[r2SCAN+rVV10] a single Ru adatom on Cu(100) with Pt in a quarter of its top layer (remark: this method missed its lab check on metal adatoms; the adatom is metastable, as it's lower once it enters or rearranges the surface; the added element's arrangement is assumed): adsorption energy from the free atom (negative if bound) = -4.032 eV
[HSE06-D3(BJ)//r2SCAN+rVV10] H-Si(111) surface with each top Si atom singly terminated, etch step (*Si)GeHF2 + HF(g) + H2O(g) → *SiH + GeHF3(g) + H2O(g) (HF breaking the last Ge-Si back bond, with H2O as the proton's relay), 1.15 nm² slab model (remark: its k-points omit Γ, so the gap may be too wide): calculated gap of the thin slab with its surface states (before the step) = 1.85 eV, highest occupied level of the slab (before the step, relative to vacuum) = -5.75 eV, lowest unoccupied level of the slab (before the step, relative to vacuum) = -3.90 eV, calculated gap of the thin slab with its surface states (at the transition state) = 1.86 eV, calculated gap of the thin slab with its surface states (after the step, with any gaseous product gone) = 1.85 eV, highest occupied level of the slab (after the step, with any gaseous product gone, relative to vacuum) = -5.27 eV